First-principles data

We ran r2SCAN + Kubo-Greenwood on PBEsol geometries on tin atoms randomly occupying aluminum lattice sites in Al in Fm3̄m, #225 (c = 12.0/100 per lattice site, no phonons, direction-averaged) and found that its ρ_res is 3.9 μΩ-cm and its specific residual resistivity of the defects ρ0/c is 0.32 μΩ cm per % of sites.

When a Ga atom (bonded to 4 O; 3.61 Å from the defect) at an O vacancy (charge 0; the missing O was bonded to 3 Ga; nearest metals Ga at 1.4 Å, Ga at 1.6 Å, Ga at 2.6 Å, Ga at 3.3 Å and Ga at 3.3 Å) in amorphous Ga-Zn-O with Ga:Zn = 5:1 is calculated with r²SCAN (remark: such values missed their lab check; a learned potential made the glass; includes a lasting rearrangement of the glass; the sign means little, as η is near 1), the NQCC C_Q for Ga-71 is 12.5 MHz and the η (EFG) is 0.98.

We ran r2SCAN+rVV10//rev-vdW-DF2 on the elementary step *HfNI → *HfI + *N on the Hf/N-terminated (100) facet of HfN (remark: this method puts whole depositions too far uphill) and found that its reaction energy at infinite separation of the adsorbed species is 2.78 eV.

We ran RPBE//r2SCAN+rVV10 on the reaction Ga(CH3)3(g) → Ga(CH3)2* + CH3* (dissociative adsorption; Ga(CH3)2 goes to the N atom and CH3 to the In atom) at two top atoms that face each other across a trough (bare In and bare N) on bare InN(101̄0) surface (in-plane supercell area 1.61 nm²) (remark: r2SCAN+rVV10 missed its lab check on barriers) and found that its Ea from the adsorbed state is 0.02 eV, its energy of the transition state above the separated reactants is -0.38 eV and its reverse barrier is 0.43 eV.

We ran r²SCAN on the S_N-Hᵢ associate in BN in F4̄3m, #216 (charge state 0) (remark: such values missed their lab check, which had only other elements) and found that its initial-state B 1s core-level shift ΔEB with respect to the perfect crystal for the atom at 0.4 Å from the defect centre is -0.85 eV, its ΔEB(B 1s) relative to the perfect crystal (initial state, mean of 3 atoms 2.5 Å from the defect centre) is 0.14 eV, its ΔEB(B 1s) relative to the perfect crystal (initial state, mean of 3 atoms 2.8 Å from the defect centre) is -0.05 eV and its initial-state B 1s core-level shift ΔEB with respect to the perfect crystal for the atom at 4.5 Å from the defect centre is 0.22 eV.

We ran r2SCAN+rVV10 on PH₃ adsorbed on a bare RuO₂(110) slab (coverage 0.85 per nm², reacted: split into PH2 (on O and Ru) and H (on Ru), 1 P-H bond opened) (remark: this method missed its lab check; the slab's magnetism is unchecked; the slab's magnetism is probably much exaggerated; other products may be lower) and found that its adsorption energy with surface reaction, referenced to the gas-phase molecule (exothermic negative) is -2.24 eV.

We ran rev-vdW-DF2 on the reaction NiCp(NO)* → Ni(cyclo[CCHCHCHCH])(NO)* + H* on Si-terminated NiSi2(111) precovered with 7.8 H per nm² (slab cell with a surface area of 1.15 nm²) (remark: this method missed its lab check on clean surfaces' barriers; the surface itself rearranges; the layer rearranges into a higher form than its reference, and a lower one may exist; it binds differently on the clean surface) and found that its change in transition-state energy from the clean surface, with both energies relative to the gas is 1.24 eV.

When indium in place of an ruthenium atom in amorphous Ru₇₀Ta₃₀ (arithmetic mean over sites) is calculated with r²SCAN (remark: this method missed its lab check; a learned potential made the glass; only 2 sites gave a value; sites were chosen for an easy hop of the host's atom), the vacancy-mechanism activation energy referenced to Ru self-diffusion, ΔEm − Eb with Eb positive for attraction is -1.19 eV.

We ran r2SCAN+rVV10 on the reaction Ge-Se + NH3 → Ge-NH2 + H-Se of one molecule with one Ge-Se bond in non-crystalline GeSe₂ (site selected as typical, Ge–Se distance 2.38 Å, first shell of 4 Se for the attacked Ge and 2 Ge for the leaving Se, Ge–Se–Ge = 80°) (remark: not checked against measurements; a learned potential made the glass) and found that its energy of the molecular precursor state relative to the gas-phase molecule plus the empty glass is -0.52 eV.

We ran r2SCAN on r2SCAN+rVV10 geometries on a C atom (bonded to 3 H and N; one of 4 alike) of intact adsorbed SiMe2(NMe2)2 on α-cristobalite SiO₂(101) surface with 4.9 F atoms per nm² (adsorbate coverage of 0.61 per nm²) and found that its ground-state QTAIM charge of C is 0.24 e, its Q_Bader of C (final state, incl. core-hole charge) is -0.82 e, its ΔN_Bader of the adsorbate (core-hole state minus ground state, overestimates charge transfer) is 0.09 and its highest minus lowest initial-state C 1s core-level shift (CLS) among like atoms is 0.22 eV.

We ran HSE06-D3(BJ)//r2SCAN+rVV10 on the reaction N-H* + Ti(OEt)4 → N-Ti(OEt)3* + EtOH (first ligand exchange) on (0001)-oriented beta-Si₃N₄ with surface concentrations of 6.0 NH₂/nm2 and 6.0 NH/nm2 (A_cell = 1.50 nm²) (remark: r2SCAN+rVV10 missed its lab check on barriers) and found that its activation energy Ea measured from the adsorbed state is 0.70 eV, its ΔETS (vs. separated reactants) is -0.43 eV, its reverse energy barrier from the product state before desorption is 0.20 eV and its overall Ea (max. rise from any state to a later state, incl. desorption) is 1.02 eV.

We ran HSE06 on a Zn atom (bonded to 1 N at 1.88 Å and 2 O at 1.96 to 2.11 Å; bonded to the added N; 2.8 Å into the amorphous InGaZn4O7 from the interface) at an O vacancy with added N (charge -1; 2.1 Å into the amorphous InGaZn4O7 from the interface) in a stack of amorphous Al₂O₃ film on amorphous InGaZn₄O₇ (remark: one small model of the interface) and found that its IAO partial charge on Zn in the ground state is 1.44 e.

We ran ωB97M-V/SMD//B3LYP-D4 with no outer waters and a literature proton hydration energy on the dissociation of aqueous [Zn(C₂H₆O₇P₂)(H₂O)₄] into H⁺ and [Zn(C₂H₅O₇P₂)(H₂O)₄]⁻ (ligand, in any protonation state: 1-hydroxyethane-1,1-diphosphonate) (remark: this method missed its lab check; the method's mean absolute error on like measurements is 4.1 log units) and found that its ionisation constant pKa at 25 °C is 4.8 and its standard Gibbs free energy of reaction at 25 °C is 27.5 kJ mol⁻¹.

When interstitial P (Pᵢ) diffusion in RhAl intermetallic in Pm3̄m, #221 is calculated with PBEsol + harmonic transition-state theory on rescaled r2SCAN geometries and vibrations (remark: not checked against measurements; the small cell strains the interstitial, raising its energy; the small cell strains the saddle, raising its energy; most of the impurity would be trapped at vacancies, so a measured diffusivity would be lower), the common logarithm of the diffusion constant in m² s⁻¹ at 100 °C is -14.8, the common logarithm of the diffusion constant in m² s⁻¹ at 400 °C is -11.3, the common logarithm of the diffusion constant in m² s⁻¹ at 800 °C is -9.6, the activation energy for diffusion from the Arrhenius slope at 400 °C is 0.59 eV and the log10 D0 (D0 in m²/s, T = 400 °C) is -6.9.

We ran r²SCAN on an O atom (bonded to 4 In; 2.54 Å from the defect) at an O vacancy holding one H (charge -1; as H on metal; the missing O was bonded to 3 In; nearest metals In at 1.7 Å, In at 1.9 Å, In at 2.2 Å, In at 3.3 Å and In at 3.7 Å) in amorphous In-Zn oxide (In:Zn = 2:1) (remark: not checked against measurements; a learned potential made the glass; it may ionize in a larger cell; metals trap two of the electrons, and in HSE06 such forms are almost never as stable as charge +1; without the cell's charged background, about 0.2 eV higher per unit of positive charge; with the core hole its sign may differ) and found that its O 1s BE shift (initial state only) vs. mean O BE of the defect-free film is 0.78 eV and its defect-induced initial-state shift in the O 1s binding energy of the same atom is 0.09 eV.

We ran HSE06 on the Zn_Y defect in bixbyite O₃Y₂ (charge +1, spin 1, on the Y site with 6 O at a mean 2.28 Å, about C2 symmetry, nucleus: O with 1 Zn at 2.00 Å and 3 Y at 2.29 to 2.33 Å, 3.02 Å from the atom with the most spin, mean of 2 alike) (remark: a lower, rearranged state exists) and found that its ¹⁷O A-tensor eigenvalue of smallest magnitude is 0.69 MHz, its principal component of A(¹⁷O) with the second-largest magnitude is 1.03 MHz, its oxygen-17 hyperfine interaction tensor eigenvalue farthest from zero is -6.07 MHz and its core-polarization contribution to the ¹⁷O isotropic hyperfine coupling constant is 1.98 MHz.

We ran HSE06 on Si on Ga's site next to Zn on Ga's site in beta-Ga2O3 in C2/m (charge +1, spin 1/2, on the Ga site with 4 O at a mean 1.84 Å and the Ga site with 4 O at a mean 1.84 Å, about C1 symmetry, nucleus: Ga with 4 O at 1.82 to 1.87 Å, 3.26 Å from the atom with the most spin) (remark: the isotropic part lacks core polarization) and found that its isotropic hf interaction constant a of ⁶⁹Ga is -27.1 MHz and its dipolar hyperfine coupling T(⁶⁹Ga) (A∥ = A_iso + 2T) is 0.51 MHz.

When the Pt_Si defect in 4H-CSi (4H polytype, charge -1, spin 3/2, on the hexagonal site of Si, about C3v symmetry, nucleus: Si with 4 C at 1.87 to 1.89 Å, 6.19 Å from the atom with the most spin, mean of 3 alike) is calculated with r2SCAN on HSE06 geometries, the spin density integrated over the atom's Voronoi cell is 0.004 electrons.

When the Co_Sn defect in tetragonal rutile O₂Sn (charge -1, spin 2, about D2h symmetry, nucleus: Sn with 6 O at 2.06 to 2.07 Å, 5.86 Å from the atom with the most spin, mean of 4 alike) is calculated with HSE06 (remark: the isotropic part lacks core polarization), the a_iso(¹¹⁹Sn) is 1.17 MHz and the anisotropic ¹¹⁹Sn hyperfine coupling constant b (A∥ = a + 2b) is -0.13 MHz.

We ran LDA on cubic rocksalt (B1) ZnS with 41.7% cadmium substitution on the cation sublattice (cell and ions relaxed to zero stress, single Zn₂₈Cd₂₀S₄₈ SQS cell) (remark: the same calculation in HSE06 missed its lab check) and found that its calculated band-gap energy (counting any defect levels) is 1.08 eV.

When the ligand transfer F* + HCOOH → HCOO* + HF, which hands HCOO to a top Mg atom (originally bonded to 5 F) on (110) facet of MgF₂ (1.58 nm² slab cell) is calculated with HSE06-D3(BJ)//r2SCAN+rVV10 (remark: r2SCAN+rVV10 missed its lab check on barriers; a lower path may exist), the Ea from the adsorbed state is 1.29 eV, the ΔETS (relative to the separated reactants) is -0.21 eV, the transition-state energy relative to the adsorbed products is 1.31 eV and the overall activation barrier including product desorption (maximum energy increase from any state to a subsequent one) is 1.29 eV.

When (001)-oriented tetragonal P4mm PbTiO₃ sandwiched between SrO-terminated SrRuO₃(001) (bottom) and Al(001) (top), with the electrodes shorted (17 cation planes with TiO₂ terminal layers, cubic perovskite SrRuO₃ plus fcc Al taking the film's in-plane lattice constant, abrupt single-domain, final polarization downward from spontaneous switching of the opposite starting polarity) is calculated with PBEsol with a finer k-mesh on r2SCAN+rVV10 geometries (remark: the same calculation in HSE06 missed its lab check; an electrode reconstructed; carriers spilled into the film in r2SCAN+rVV10, so barriers and fields reflect a pinned band edge, not the interface), the Φn (P pointing away from the interface) is -0.10 eV, the conduction-band offset from the electrode Fermi level (P toward the interface) is -0.13 eV, the depth of the valence-band maximum below the electrode Fermi level (P away from the interface) is 1.75 eV and the φBp at the interface where P points from the film into the electrode is 1.78 eV.

We ran PBEsol ΔSCF on r2SCAN+rVV10 geometries on a surface Ti atom (bonded to 5 N, and to N of the adsorbate; 0.1 Å below the adsorbate-free surface's top heavy atom; one of 2 alike) beside the adsorbed product of the step SiH2(NEt2)2 → SiH2(NEt2)* + NEt2* on bare TiN(100) surface (adsorbate coverage of 0.86 per nm²) (remark: its lab check passed, but had no case like this; the program warned about the relaxation's electronic state; its calibration, in a metal, may not carry over; the product may have lower forms) and found that its BE(Ti 2p3/2) relative to the Fermi edge with single-line experimental calibration is 454.79 eV.

When an O atom (in HO4Ru; bonded to Ru, and to 2 Ge of the surface) of reacted RuO4 (turned into HO4Ru (with H from the slab, on Ge)) on Ge(100)-2×1 surface saturated with H–Ge–Ge–OH dimers, all oriented the same way within a row (adsorbate coverage of 0.78 per nm²) is calculated with PBEsol ΔSCF on r2SCAN+rVV10 geometries (remark: its lab check passed, but had no case like this; other products may be lower), the O 1s core ionization energy (relative to the vacuum level of the surface with no adsorbate, calibrated using one experimental peak) is 535.62 eV.